Simulation summary

We ran transition-state theory on rev-vdW-DF2//r2SCAN+rVV10 on the reaction O-H* + MoCl5 → O-MoCl4* + HCl at a full inhibitor layer of 1-octanethiol (bound by OctSH + OH* → C8H17S* + H2O; 4.5 per nm²) on OH-terminated amorphous Al2O3 (7.2 OH nm⁻²) (1.11 nm² supercell, gas pressure 10 Pa) (remark: not checked against measurements; a higher saddle may lie on the way; from a constrained structure, not a true saddle; one patch of a glass that a learned potential made; the separated products may be too high; the slab has a lower form; with estimated vibrations) and found that its log10 of net reaction events per site per second at 250 °C, disregarding competing reactions is -24.1, its log10 of net reaction events per site per second at 400 °C, disregarding competing reactions is -19.3 and its log10 of net reaction events per site per second at 550 °C, disregarding competing reactions is -16.2.

When the reaction Mo(MeCp)(CO)2(NO) → Mo(MeCp)(CO)(NO)* + CO* (Mo(MeCp)(CO)2(NO) = dicarbonyl(methylcyclopentadienyl)(nitrosyl)molybdenum) at a full inhibitor layer of (dimethylamino)trimethylsilane (bound by SiMe3(NMe2) → SiC5H14N* + ½ H2; 2.0 per nm²) on clean W(110) (1.48 nm² supercell, gas pressure 10 Pa) is calculated with transition-state theory on optB88-vdW//r2SCAN+rVV10 (remark: not checked against measurements; from a constrained structure, not a true saddle; other bonds change too; the inhibitors move aside, over an unknown barrier; the top may be a constrained point on the way into the layer; with estimated vibrations), the log10 of net reaction events per site per second at 150 °C, disregarding competing reactions is -3.0, the log10 of net reaction events per site per second at 250 °C, disregarding competing reactions is -2.8 and the log10 of net reaction events per site per second at 350 °C, disregarding competing reactions is -2.6.

We ran transition-state theory on r2SCAN+rVV10 on the reaction Ru(dmpd)2 → C14H21Ru* + H* (by C-H scission; Ru(dmpd)2 = bis(2,4-dimethylpentadienyl)ruthenium) at a full inhibitor layer of acetylacetone (enol) (bound by Hacac → C5H7O2* + ½ H2; 2.5 per nm²), less one molecule per cell, on clean Ru(0001) (1.57 nm² supercell, gas pressure 10 Pa) (remark: not checked against measurements; assumes that the H is carried off; with estimated vibrations) and found that its log10 of net reaction events per site per second at 150 °C, disregarding competing reactions is 3.9, its log10 of net reaction events per site per second at 250 °C, disregarding competing reactions is 2.8 and its log10 of net reaction events per site per second at 350 °C, disregarding competing reactions is 2.0.

We ran transition-state theory on optB88-vdW//r2SCAN+rVV10 on the reaction imidazole → N2C3H3* + H* (by N-H scission, opening one of the surface's Si-O bonds) on OH-terminated amorphous SiO2 (4.1 OH nm⁻²) (1.45 nm² supercell, gas pressure 10 Pa) (remark: r2SCAN+rVV10 missed its lab check on sticking probabilities; one patch of a glass that a learned potential made; the product can fall back, so it assumes a further step that takes 1 s; the slab has a lower form; with estimated vibrations) and found that its log10 of net reaction events per site per second at 150 °C, disregarding competing reactions is -15.5, its log10 of net reaction events per site per second at 250 °C, disregarding competing reactions is -12.8, its log10 of net reaction events per site per second at 350 °C, disregarding competing reactions is -12.6 and its log10 of net reaction events per site per second at 450 °C, disregarding competing reactions is -12.9.

When the reaction Hf(NMe2)4 → C8H23HfN4* + H* (by C-H scission; Hf(NMe2)4 = tetrakis(dimethylamido)hafnium) at a full inhibitor layer of ethanol (bound by EtOH → C2H5O* + ½ H2; 4.7 per nm²) on bare Cu(111) (1.48 nm² cell, gas at 10 Pa) is calculated with transition-state theory on r2SCAN+rVV10 (remark: not checked against measurements; a product has no bond to the surface, and might desorb; assumes that the H is carried off; no saddle was found; the inhibitors move aside, over an unknown barrier; the products lie above the transition state; with estimated vibrations), the log10 of net reaction events per site per second at 150 °C, disregarding competing reactions is -14.1, the log10 of net reaction events per site per second at 250 °C, disregarding competing reactions is -12.4 and the log10 of net reaction events per site per second at 350 °C, disregarding competing reactions is -11.2.

When the reaction [C5H14NSi]* + Mo(NtBu)2(NMe2)2 → NMe2* + [C5H14NSi]Mo(NtBu)2(NMe2)* (Mo(NtBu)2(NMe2)2 = bis(tert-butylimido)bis(dimethylamido)molybdenum) at a full inhibitor layer of (dimethylamino)trimethylsilane (bound by SiMe3(NMe2) → SiC5H14N* + ½ H2; 2.0 per nm²) on clean Mo(110) (1.54 nm² supercell, gas pressure 10 Pa) is calculated with transition-state theory on r2SCAN+rVV10 (remark: not checked against measurements; the product can fall back, so it assumes a further step that takes 1 s; with estimated vibrations), the log10 of net reaction events per site per second at 150 °C, disregarding competing reactions is -7.7, the log10 of net reaction events per site per second at 250 °C, disregarding competing reactions is -9.7 and the log10 of net reaction events per site per second at 350 °C, disregarding competing reactions is -11.2.

When the reaction PH3 → PH2* + H* (opening one of the surface's Si-Si bonds) on hydrogen-terminated silicon (110) surface with one H atom on each topmost Si (1.25 nm² supercell, gas pressure 10 Pa) is calculated with transition-state theory on HSE06-D3(BJ)//r2SCAN+rVV10 (remark: r2SCAN+rVV10 missed its lab check on sticking probabilities; the product can fall back, so it assumes a further step that takes 1 s), the log10 of net reaction events per site per second at 150 °C, disregarding competing reactions is -17.6, the log10 of net reaction events per site per second at 250 °C, disregarding competing reactions is -14.0, the log10 of net reaction events per site per second at 350 °C, disregarding competing reactions is -13.2 and the log10 of net reaction events per site per second at 450 °C, disregarding competing reactions is -12.8.

We ran transition-state theory on ωB97M-V//r2SCAN+rVV10 on the reaction N-H* + Mo(MeCp)(CO)2(NO) → N-Mo(CO)2(NO)* + MeCpH (Mo(MeCp)(CO)2(NO) = dicarbonyl(methylcyclopentadienyl)(nitrosyl)molybdenum) at a full inhibitor layer of acetic acid (bound by AcOH + NH2* → C2H3O2* + NH3; 4.3 per nm²), less one molecule per cell, on amorphous Si3N4 with 4.3 NH2 and 4.3 NH per nm² (1.16 nm² cell, gas at 10 Pa) (remark: not checked against measurements; its edge-sharing tetrahedra may be unusually reactive; one patch of a glass that a learned potential made; the slab has a lower form; with estimated vibrations) and found that its log10 of net reaction events per site per second at 150 °C, disregarding competing reactions is -22.3, its log10 of net reaction events per site per second at 250 °C, disregarding competing reactions is -18.5 and its log10 of net reaction events per site per second at 350 °C, disregarding competing reactions is -15.9.